ScSbO4 [No. 12] by LDA (remark: doubtful: it includes the strain energy of another functional's geometry) → heat of formation -2.62 eV/atom
CsAuO [No. 63] by HSE → computed smallest direct gap 2.792 eV
BiSb3Se4Te2 [Pm] by LDA → heat of formation -0.21 eV/atom
Cs2KInBr4 [No. 10], under 6 GPa pressure by GGA-PBEsol → lowest optical-branch frequency at the BZ center (negative for an imaginary mode) -37.41 cm⁻¹, mean clamped-ion dielectric constant 4.016, static refractive index n(0) averaged over directions 2.004
AgScGeS4 [No. 82] by HSE → computed energy band gap 2.69 eV
ZrAuCd2 [No. 123] by optB88-vdW → volume per atom 20.6 Å^3/atom
wurtz-kesterite Ag2ZnSiS4 by r²SCAN → volume per atom 20.8 Å^3/atom
Cd3Sc3P3SeS2 [No. 8] by PET-OMat-S (machine-learned potential) → modulus of rigidity (Hill average) 10.35 GPa, isotropic Young's modulus in the Voigt–Reuss–Hill (VRH) scheme 29.25 GPa, VRH Poisson's ratio 0.412, isotropic aggregate V_P 4.346 km/s, isotropic aggregate V_S 1.678 km/s, Debye temperature from elastic constants 189.7 K
delafossite AgAlO2 [No. 166], +1.5% shear deformation between [0001] and [11-20] by GGA-PBEsol → static ε_r 10.8
AgSn2Bi3 [No. 9] by r²SCAN → heat of formation 0.14 eV/atom
TiTa3C2P2 [No. 156], at the lattice parameters of TiV3C2P2 by optPBE-vdW → electronic DOS in a window of about ±0.2 eV centered on the Fermi energy 0.240 states/eV per atom
W2VMo [No. 225], at the lattice parameters of Nb2VMo by HSE → computed energy band gap 0.00 eV